Sr₅Tl₃ (space group I4/mcm, no. 140) was studied in r2SCAN (remark: metallic, and in good metals electrons carry most of the heat), where its bulk over shear modulus equals 2.01, its longitudinal sound speed equals 2.61 km/s, its transverse sound speed equals 1.43 km/s, its mean sound speed equals 1.59 km/s, its Debye temperature equals 139 K and its minimum lattice thermal conductivity equals 0.26 W/(m K).
MoRhP (space group Pnma, no. 62) was studied in r2SCAN, where its bulk modulus equals 254 GPa.
Ba3Al2Ge4 (space group C2/m) was studied in r2SCAN, where its mean Bader charge (Ba) equals 1.25 e, its mean Bader charge (Al) equals 1.39 e and its mean Bader charge (Ge) equals -1.63 e.
Within r2SCAN, Zr3Cu4Ga2 (space group C2/m) is found to have an interband ε2 (0.5 eV) of 73, an interband ε2 (0.75 eV) of 48, an interband ε2 (1 eV) of 38, an interband ε2 (1.25 eV) of 26, an interband ε2 (1.5 eV) of 22 and an interband ε2 (2 eV) of 15.